DFT results

PBEsol predicts that TiTlCsF6 (P3m1, no. 156) (remark: doubtful: the cell and its end members may not have kept one structure) has a ΔE_mix vs. P-3m1 Tl2TiF6 and P-3m1 Cs2TiF6 of 4.540 meV per atom.